DFT results

CuZn2ScS4 (I-42m) / PW91 (remark: doubtful: it includes the strain energy of another functional's geometry) / E_f -0.98 eV per atom
α-LiGaO2 (R-3m) / GGA-PBEsol / E_f -2.11 eV per atom
vanadium platinum selenide (VPt2Se6) (P-3m1) / rev-vdW-DF2 / E_f -0.45 eV per atom
TaSi4C5 (P3m1) / SCAN (remark: doubtful: it includes the strain energy of another functional's geometry) / E_f -0.16 eV per atom